Formula	Space group	System	Functional	Remark	Result
Ta₃VO₁₀	P1, no. 1	-	r²SCAN	-	hole effective mass (harmonic mean over directions) 3.908 mₑ; formation energy referenced to the C2/c phases of Ta₂O₅ and V₂O₅ 17.72 meV atom⁻¹
CsRbH₂Br₂Cl₂	C2, no. 5	-	vdW-DF-cx	doubtful	hole effective mass (harmonic mean over directions) 1.394 mₑ
Cu₂SiO₃	Cmc2₁, no. 36	-	GGA-PBEsol	doubtful: it relaxed to a cell whose proportions differ from the given one's by over 8%	hole effective mass (harmonic mean over directions) 1.693 mₑ; shear modulus (VRH average) 20.45 GPa; Young's modulus (Voigt–Reuss–Hill average) 55.62 GPa; isotropic Poisson ratio (VRH) 0.360; longitudinal wave velocity of the polycrystalline aggregate 4.417 km s⁻¹
YAgS2	C2/m	-	TASK	-	hole effective mass (harmonic mean over directions) 0.539 mₑ
LaYTa2O8	C2	-	vdW-DF-cx	-	hole effective mass (harmonic mean over directions) 2.048 mₑ; formation energy referenced to the C2/c phases of YTaO₄ and LaTaO₄ 13.11 meV atom⁻¹
In5GaTeSe5	Cm	-	r2SCAN+D3(BJ)	-	hole effective mass (harmonic mean over directions) 0.226 mₑ
BeSiP₂	Pmn2₁, no. 31	-	GGA-PBEsol	doubtful: the gap is so narrow that the bands may be inverted	hole effective mass (harmonic mean over directions) 0.469 mₑ
Ca₂Ge₃O₈	C2/m, no. 12	-	HISS	doubtful	hole effective mass (harmonic mean over directions) 2.711 mₑ
Sr4Sb2O	I4mm	-	AM05	-	hole effective mass (harmonic mean over directions) 0.261 mₑ
Ba₂SiTeS₃	Cc, no. 9	-	SCAN	-	hole effective mass (harmonic mean over directions) 0.636 mₑ
Ca₄GeS₅	I4, no. 79	-	r²SCAN	-	hole effective mass (harmonic mean over directions) 0.801 mₑ
KCaAs	P4/nmm, no. 129	-	TASK	doubtful	hole effective mass (harmonic mean over directions) 3.307 mₑ
BeZnGe₂As₄	I4̄, no. 82	-	LDA	-	hole effective mass (harmonic mean over directions) 0.115 mₑ
CdHgZn₃Te₅	R3m, no. 160	-	r²SCAN	-	hole effective mass (harmonic mean over directions) 0.200 mₑ
BaMgSeSO₈	R3, no. 146	-	v2-sregTM	-	hole effective mass (harmonic mean over directions) 2.828 mₑ
Te2Se	P63mc	sheet, 2 layers	TASK	-	hole effective mass (harmonic mean over directions) 0.936 mₑ
Na₂MoCl₂F₄	C2/m, no. 12	-	GGA-PBEsol	doubtful	hole effective mass (harmonic mean over directions) 4.434 mₑ
Cd₂GeSe₄	I4̄2m, no. 121	-	GGA-PBEsol	doubtful	hole effective mass (harmonic mean over directions) 0.301 mₑ
CoSeBr	C2/m, no. 12	2D sheet, 4L	rVV10	-	hole effective mass (harmonic mean over directions) 2.026 mₑ
In₄Al₄P₆SbAs	Cm, no. 8	-	r²SCAN	-	hole effective mass (harmonic mean over directions) 0.246 mₑ; formation energy referenced to the R3m phases of In₂Al₂P₃Sb and In₂Al₂P₃As 2.585 meV atom⁻¹
NaLi₂Rh₃S₆	R3̄, no. 148	-	r²SCAN	-	hole effective mass (harmonic mean over directions) 1.332 mₑ; shear modulus (VRH average) 40.31 GPa; Young's modulus (Voigt–Reuss–Hill average) 102.6 GPa; formation energy referenced to the P3̄m1 phases of LiRhS₂ and NaRhS₂ 13.77 meV atom⁻¹; isotropic Poisson ratio (VRH) 0.273; longitudinal wave velocity of the polycrystalline aggregate 5.357 km s⁻¹
Janus SnSSe	P3m1, no. 156	-	r2SCAN+D3(BJ)	-	hole effective mass (harmonic mean over directions) 0.695 mₑ
Al₂GeTe	I4̄2d, no. 122	-	PBEsol+D3	-	hole effective mass (harmonic mean over directions) 0.193 mₑ
InGa2AlO6	R-3	-	LDA	-	hole effective mass (harmonic mean over directions) 1.899 mₑ
MgBeCd₂Te₄	Cm, no. 8	-	r2SCAN+rVV10	-	hole effective mass (harmonic mean over directions) 0.309 mₑ
LiCuHPS₄	P1, no. 1	-	LDA	doubtful	hole effective mass (harmonic mean over directions) 1.360 mₑ
SrCaNI	R3̄m, no. 166	-	GGA-PBEsol	doubtful	hole effective mass (harmonic mean over directions) 2.401 mₑ
Mg2CdSe3	Cc	-	r²SCAN	-	hole effective mass (harmonic mean over directions) 0.483 mₑ
Zr3TiSi4O16	C2	-	LAK	-	hole effective mass (harmonic mean over directions) 1.612 mₑ
Mg₃Zn₅O₈	Pm, no. 6	-	GGA-PBEsol	-	hole effective mass (harmonic mean over directions) 0.708 mₑ
scandium orthovanadate	P2/c, no. 13	-	MS1	-	hole effective mass (harmonic mean over directions) 1.474 mₑ
Ba₃In₂O₄S₂	I4/mmm, no. 139	-	r2SCAN+D3(BJ)-ATM	-	hole effective mass (harmonic mean over directions) 0.611 mₑ